With r2SCAN, we obtain for the (310) Zr2N surface (P42/mnm) a surface energy γ of 2.2 J/m2.

Measurements on V (bcc, Im-3m) find a mean surface energy of 2.5 J/m². Calculations on the (211) bcc V surface with PBEsol yield a surface energy γ of 3.0 J/m2.

Calculations on the (310) zircon-type TbAsO4 surface with r2SCAN yield a surface energy γ of 0.9 J/m2.

Calculations on the (10-1) Ca3HfSi2O9 surface (P21/c) with r2SCAN yield a surface energy γ of 1.1 J/m2.

Calculations on the (110) NiGe2 surface (Cmce) (no spin) with RPBE yield a surface energy γ of 0.6 J/m2.

With r2SCAN, we obtain for the (121) La16IrSi11 surface (P-4) a surface energy γ of 1.0 J/m2.

With r²SCAN+rVV10, we obtain for the (110) columbite-type ZnV2O6 surface a surface energy γ of 1.0 J/m2.

Calculations on the (102) Cu5Ge2Se7 surface (C2) with r2SCAN yield a surface energy γ of 0.4 J/m2.

Calculations on the (120) Ag8Cd16Ga7AlS32 surface (Cm) with r2SCAN yield a surface energy γ of 0.5 J/m2.

Calculations on the (110) Mo3MnB4 surface (Pmm2) with r2SCAN yield a surface energy γ of 2.7 J/m2.

With r2SCAN, we obtain for the (110) surface of Pd7In5 (C2/m) a surface energy γ of 1.1 J/m2.

With r2SCAN, we obtain for the (10-10) Zn17W18MoN36 surface (P-3m1) (remark: perhaps lowered by a distortion) a surface energy γ of 2.2 J/m2.

Calculations on the (211) Pb3Si surface (P-4m2) with r²SCAN+rVV10 (remark: perhaps lowered by a distortion) yield a surface energy γ of 0.4 J/m2.

With r2SCAN, we obtain for the (10-10) TmNi3Ga2 surface (P6/mmm) (no spin) a surface energy γ of 1.9 J/m2.

Calculations on the (110) As4Se4 surface (P21/c) with r²SCAN+rVV10 yield a surface energy γ of 0.2 J/m2.

With r2SCAN, we obtain for the (110) Sr2NiNbO6 surface (I4/m) a surface energy γ of 1.4 J/m2.

Calculations on the (331) surface of Ti2TcOs (Fm-3m) with r²SCAN+rVV10 yield a surface energy γ of 3.4 J/m2.

With r2SCAN, we obtain for the (210) Ca3GaO surface (Pm-3m) a surface energy γ of 0.9 J/m2.

With r2SCAN, we obtain for the (-111) Na3CaTbMo4O16 surface (P-1) a surface energy γ of 0.5 J/m2.

Calculations on the (10-1) RuGe2 surface (C2/m) with RPBE yield a surface energy γ of 0.8 J/m2.

Calculations on the (310) Pb2TeO5 surface (C2/c) with r²SCAN+rVV10 (remark: perhaps lowered by a distortion) yield a surface energy γ of 0.7 J/m2.

Calculations on the (110) CdIn2GeAs4 surface (I-42m) with r2SCAN yield a surface energy γ of 0.6 J/m2.

Calculations on the (110) CdZn4TeSe4 surface (Imm2) with r2SCAN yield a surface energy γ of 0.5 J/m2.

With r2SCAN, we obtain for the (201) SrPt2InGe surface (P4/nmm) a surface energy γ of 0.9 J/m2.